Calculated properties

DFT (r2SCAN) gives Hf$_{2}$CB (R$\bar{3}$m) an in-plane ρ$_{0}$ × λ (⊥ c) of 8.711 10⁻¹⁶ Ω m² and a bulk resistivity × MFP, c direction of 17.43 10⁻¹⁶ Ω m².
DFT (r2SCAN) gives Hf$_{2}$Au (I4/mmm) (+2.4% biaxial strain in the (001) plane) an in-plane ρ$_{0}$ × λ (⊥ c) of 19.85 10⁻¹⁶ Ω m², a bulk resistivity × MFP, c direction of 33.45 10⁻¹⁶ Ω m², a strain energy per atom of 11.02 meV per atom and an avg. in-plane stress (+ = tension) of 3.418 GPa.
RPBE predicts that copper (Cu) (Fm$\bar{3}$m) (+1.6% biaxial strain in the (001) plane, other dimensions held) has an in-plane ρ$_{0}$ × λ (⊥ c) of 7.053 10⁻¹⁶ Ω m², a bulk resistivity × MFP, c direction of 7.110 10⁻¹⁶ Ω m², a strain energy per atom of 5.234 meV per atom and an avg. in-plane stress (+ = tension) of 4.126 GPa.
Measurements on ZrB2 (P6/mmm) find a Poisson's ratio of 0.15 (hexagonal) and a Debye temperature of 585 K. DFT-PBEsol gives AlB2-type ZrB2 (P6/mmm) an in-plane ρ$_{0}$ × λ (⊥ c) of 21.95 10⁻¹⁶ Ω m², a bulk resistivity × MFP, c direction of 24.34 10⁻¹⁶ Ω m², a polycrystalline Poisson's ratio ν (Hill average) of 0.134, a polycrystalline longitudinal elastic wave velocity v$_{l}$ of 9.628 km s⁻¹, a polycrystalline transverse sound velocity of 6.261 km s⁻¹ and a θ$_{D}$ from elastic constants of 946.4 K.
DFT-PBE gives B2 cobalt aluminide (Pm$\bar{3}$m) (+1.6% biaxial strain in the (001) plane) an in-plane ρ$_{0}$ × λ (⊥ c) of 15.68 10⁻¹⁶ Ω m², a bulk resistivity × MFP, c direction of 19.91 10⁻¹⁶ Ω m², a strain energy per atom of 5.714 meV per atom and an avg. in-plane stress (+ = tension) of 4.863 GPa.
DFT-PBEsol gives HfTaN$_{2}$ (P$\bar{6}$m2) an in-plane ρ$_{0}$ × λ (⊥ c) of 19.15 10⁻¹⁶ Ω m² and a bulk resistivity × MFP, c direction of 7.900 10⁻¹⁶ Ω m².
DFT-PBEsol gives WC-type molybdenum mononitride (P$\bar{6}$m2) an in-plane ρ$_{0}$ × λ (⊥ c) of 6.115 10⁻¹⁶ Ω m² and a bulk resistivity × MFP, c direction of 4.567 10⁻¹⁶ Ω m².
DFT-PBEsol predicts that white tin (tin) (+1.5% biaxial strain in the (001) plane) has an in-plane ρ$_{0}$ × λ (⊥ c) of 7.783 10⁻¹⁶ Ω m², a bulk resistivity × MFP, c direction of 9.015 10⁻¹⁶ Ω m², a strain energy per atom of 3.989 meV per atom and an avg. in-plane stress (+ = tension) of 1.533 GPa.
DFT (r2SCAN) gives NbAlC$_{2}$ (P3m1) an in-plane ρ$_{0}$ × λ (⊥ c) of 46.69 10⁻¹⁶ Ω m², a bulk resistivity × MFP, c direction of 74.74 10⁻¹⁶ Ω m², a polycrystalline Poisson's ratio ν (Hill average) of 0.318, a polycrystalline longitudinal elastic wave velocity v$_{l}$ of 6.805 km s⁻¹, a polycrystalline transverse sound velocity of 3.518 km s⁻¹ and a θ$_{D}$ from elastic constants of 505.1 K.
DFT-PBEsol gives B1 niobium carbide (+1.6% biaxial strain in the (001) plane) an in-plane ρ$_{0}$ × λ (⊥ c) of 7.242 10⁻¹⁶ Ω m², a bulk resistivity × MFP, c direction of 7.154 10⁻¹⁶ Ω m², a strain energy per atom of 12.55 meV per atom and an avg. in-plane stress (+ = tension) of 11.08 GPa.
DFT-PBEsol gives MoSi$_{2}$C$_{3}$ (P3m1) an in-plane ρ$_{0}$ × λ (⊥ c) of 20.57 10⁻¹⁶ Ω m², a bulk resistivity × MFP, c direction of 99.60 10⁻¹⁶ Ω m², a polycrystalline Poisson's ratio ν (Hill average) of 0.265, a polycrystalline longitudinal elastic wave velocity v$_{l}$ of 9.132 km s⁻¹, a polycrystalline transverse sound velocity of 5.165 km s⁻¹ and a θ$_{D}$ from elastic constants of 767.0 K.
DFT-PBE gives WSiC$_{2}$ (P3m1) an in-plane ρ$_{0}$ × λ (⊥ c) of 17.43 10⁻¹⁶ Ω m² and a bulk resistivity × MFP, c direction of 19.38 10⁻¹⁶ Ω m².
DFT-PBEsol predicts that Ni$_{3}$PdIn$_{2}$ (P$\bar{6}$m2) has an in-plane ρ$_{0}$ × λ (⊥ c) of 10.41 10⁻¹⁶ Ω m², a bulk resistivity × MFP, c direction of 15.33 10⁻¹⁶ Ω m², a polycrystalline Poisson's ratio ν (Hill average) of 0.351, a polycrystalline longitudinal elastic wave velocity v$_{l}$ of 4.665 km s⁻¹, a polycrystalline transverse sound velocity of 2.234 km s⁻¹ and a θ$_{D}$ from elastic constants of 297.9 K.
DFT-PBEsol predicts that Ti (P6/mmm) (-0.5% biaxial strain in the (0001) plane) has an in-plane ρ$_{0}$ × λ (⊥ c) of 12.55 10⁻¹⁶ Ω m², a bulk resistivity × MFP, c direction of 15.29 10⁻¹⁶ Ω m², a strain energy per atom of 0.680 meV per atom and an avg. in-plane stress (+ = tension) of -1.350 GPa.
RPBE gives hcp magnesium (at 6 GPa) an in-plane ρ$_{0}$ × λ (⊥ c) of 10.43 10⁻¹⁶ Ω m² and a bulk resistivity × MFP, c direction of 9.235 10⁻¹⁶ Ω m².
DFT (r2SCAN) gives face-centered cubic silver (-3% biaxial strain in the (001) plane) an in-plane ρ$_{0}$ × λ (⊥ c) of 8.438 10⁻¹⁶ Ω m², a bulk resistivity × MFP, c direction of 8.266 10⁻¹⁶ Ω m² and an avg. in-plane stress (+ = tension) of -3.063 GPa.
DFT-PBE predicts that hexagonal magnesium diboride (+1.6% uniaxial strain along [0001]) has an in-plane ρ$_{0}$ × λ (⊥ c) of 8.349 10⁻¹⁶ Ω m², a bulk resistivity × MFP, c direction of 11.61 10⁻¹⁶ Ω m², a strain energy per atom of 1.901 meV per atom and a longitudinal stress in uniaxial tension (+) or compression (−) of 3.795 GPa.
DFT (r2SCAN) predicts that TaSiC2 (P-4m2) has an in-plane ρ$_{0}$ × λ (⊥ c) of 9.373 10⁻¹⁶ Ω m² and a bulk resistivity × MFP, c direction of 14.96 10⁻¹⁶ Ω m².
DFT-PBEsol predicts that AlB2-type NbB2 (P6/mmm) (-1% uniaxial strain along [0001]) has an in-plane ρ$_{0}$ × λ (⊥ c) of 6.366 10⁻¹⁶ Ω m², a bulk resistivity × MFP, c direction of 5.702 10⁻¹⁶ Ω m², a strain energy per atom of 1.183 meV per atom and a longitudinal stress in uniaxial tension (+) or compression (−) of -3.607 GPa.
DFT-PBEsol predicts that Ti$_{2}$Ag (I4/mmm) (+1.5% biaxial strain in the (001) plane) has an in-plane ρ$_{0}$ × λ (⊥ c) of 18.13 10⁻¹⁶ Ω m², a bulk resistivity × MFP, c direction of 10.60 10⁻¹⁶ Ω m², a strain energy per atom of 1.034 meV per atom and an avg. in-plane stress (+ = tension) of 1.098 GPa.
DFT (r2SCAN) predicts that WGeC2 (P3m1) has an in-plane ρ$_{0}$ × λ (⊥ c) of 18.06 10⁻¹⁶ Ω m² and a bulk resistivity × MFP, c direction of 21.87 10⁻¹⁶ Ω m².
When Y (P63/mmc) is measured, the Poisson's ratio is 0.265 (hcp), the longitudinal speed of sound is 4280 m/s, or 4.28 km/s (α), the transverse speed of sound is 2420 m/s (α) and the Debye temperature is 214 K (approximate value). DFT (r2SCAN) gives hcp yttrium an in-plane ρ$_{0}$ × λ (⊥ c) of 16.44 10⁻¹⁶ Ω m², a bulk resistivity × MFP, c direction of 6.336 10⁻¹⁶ Ω m², a polycrystalline Poisson's ratio ν (Hill average) of 0.246, a polycrystalline longitudinal elastic wave velocity v$_{l}$ of 4.086 km s⁻¹, a polycrystalline transverse sound velocity of 2.371 km s⁻¹ and a θ$_{D}$ from elastic constants of 243.1 K.
DFT-PBE predicts that body-centered cubic tantalum (+0.5% biaxial strain in the (001) plane) has an in-plane ρ$_{0}$ × λ (⊥ c) of 4.356 10⁻¹⁶ Ω m², a bulk resistivity × MFP, c direction of 4.238 10⁻¹⁶ Ω m², a strain energy per atom of 0.523 meV per atom and an avg. in-plane stress (+ = tension) of 1.023 GPa.
DFT-PBEsol gives HfWCN (P3m1) an in-plane ρ$_{0}$ × λ (⊥ c) of 10.78 10⁻¹⁶ Ω m², a polycrystalline Poisson's ratio ν (Hill average) of 0.240, a polycrystalline longitudinal elastic wave velocity v$_{l}$ of 6.242 km s⁻¹, a polycrystalline transverse sound velocity of 3.652 km s⁻¹ and a θ$_{D}$ from elastic constants of 542.0 K.